First-principles data

## InGaZnO4 (amorphous), Ga atom (bonded to 4 O; 3.60 Å from the defect) at an O vacancy holding two H (charge 0; as two H on metals; the missing O was bonded to 2 In, 1 Ga and 1 Zn; nearest metals In at 2.1 Å, Zn at 2.2 Å, Ga at 2.3 Å, In at 2.6 Å and Zn at 3.0 Å)
r²SCAN results
remark: not checked against measurements; a learned potential made the glass; with the core hole its sign may differ
initial-state ΔBE(Ga 1s) vs. the Ga mean in the defect-free film: -0.04 eV
initial-state chemical shift of the Ga 1s XPS binding energy from the same atom's defect-free value: -0.07 eV